Calculated properties

compound & symmetry & functional & result \\
\hline
La4IrAsSe2 & P2/m & r²SCAN+rVV10 & interband ε2 (3 eV) 10; interband ε2 (5 eV) 9.2 \\
YAu4In & P4/mmm & r2SCAN & interband ε2 (3 eV) 8.9; interband ε2 (5 eV) 5.8 \\
Ni3Ir & P63/mmc & r2SCAN & interband ε2 (3 eV) 15; interband ε2 (5 eV) 5.4 \\
ScPd2AgGa2 & P-3m1 & r2SCAN & interband ε2 (0.5 eV) 97; interband ε2 (0.75 eV) 44; interband ε2 (1 eV) 27; interband ε2 (1.25 eV) 17; interband ε2 (1.5 eV) 15; interband ε2 (2 eV) 9.7 \\
La2Pt4CuGa3 & P-4m2 & r2SCAN & interband ε2 (3 eV) 10; interband ε2 (5 eV) 8.2 \\
Ba2Pd6AgSb & C2/m & r2SCAN & interband ε2 (3 eV) 10; interband ε2 (5 eV) 4.1 \\
Ti4AuGeC2 & P-6m2 & r2SCAN & interband ε2 (0.5 eV) 44; interband ε2 (0.75 eV) 50; interband ε2 (1 eV) 55; interband ε2 (1.25 eV) 32; interband ε2 (1.5 eV) 24; interband ε2 (2 eV) 17 \\
La3Ag2In7 & R-3m & r2SCAN & interband ε2 (3 eV) 17; interband ε2 (5 eV) 5.4 \\
Ni3Pt3Al2 & Pmmm & r2SCAN & interband ε2 (3 eV) 13; interband ε2 (5 eV) 6.9 \\
BaRhSn3 & I4mm & r2SCAN & interband ε2 (3 eV) 12; interband ε2 (5 eV) 7.7 \\
Nb6PtAg & Pm-3 & r2SCAN & interband ε2 (3 eV) 16; interband ε2 (5 eV) 10 \\
AgAu6Al & P4/mmm & r2SCAN & interband ε2 (0.5 eV) 78; interband ε2 (0.75 eV) 29; interband ε2 (1 eV) 14; interband ε2 (1.25 eV) 7.8; interband ε2 (1.5 eV) 4.9; interband ε2 (2 eV) 6.4 \\
YMgZn & P-62m & r2SCAN & interband ε2 (0.5 eV) 47; interband ε2 (0.75 eV) 41; interband ε2 (1 eV) 33; interband ε2 (1.25 eV) 32; interband ε2 (1.5 eV) 29; interband ε2 (2 eV) 16 \\
Cu5AuGe & Cmmm & r2SCAN & interband ε2 (3 eV) 9.7; interband ε2 (5 eV) 5.6 \\
LaRhIn & C2/m & r2SCAN & interband ε2 (0.5 eV) 55; interband ε2 (0.75 eV) 34; interband ε2 (1 eV) 26; interband ε2 (1.25 eV) 23; interband ε2 (1.5 eV) 22; interband ε2 (2 eV) 21 \\
YZn2Sn2 & Cmcm & r2SCAN & interband ε2 (3 eV) 17; interband ε2 (5 eV) 5.8 \\